crystal; theory; remark; result
a-Si27.2Al12.5Y2.1O22.1N36.1; r²SCAN with HSE06's shift; a learned potential made the glass; "computed E_g (Tauc) 4.98 eV; index of refraction (n) for 633 nm light 1.903"
cobalt-tungsten-tantalum-boron metallic glass (59 at.% Co, 14 at.% W, 6 at.% Ta and 21 at.% B); r2SCAN; a learned potential made the glass; "mass per unit volume 11.37 g/cm³; ⟨CN⟩ 11.8; average bond length 2.470 Å; formation energy relative to the pure elements 0.0577 eV per atom"
amorphous Si38Al37Zr25 oxynitride with 50% N; r²SCAN+rVV10; a learned potential made the glass; "mass per unit volume 3.697 g/cm³; tensile modulus 156 GPa; average cation coordination number 4.58; average bond length 1.903 Å; formation energy relative to the pure elements -2.21 eV per atom"
a-La-Hf-Bi-O (cation ratio La:Hf:Bi = 50:40:10); r2SCAN; a learned potential made the glass; low-frequency dielectric constant 22.6